Computed values

LaBS$_{3}$ (C2/m, #12)
functional: DFT-LDA
average volume per atom: 18.3 Å³ per atom